PdNi2Sn4 in P-1 | N12 | N(E) within ~0.4 eV of EF 0.414 states/eV per atom